| crystal | space group | theory | ΔH_mix relative to MgGa2HfO6 (R3) and MgAl2HfO6 (R3) [meV atom⁻¹] |
|---|---|---|---|
| MgAlGaHfO6 | R3 | r2SCAN-L | 5.273 |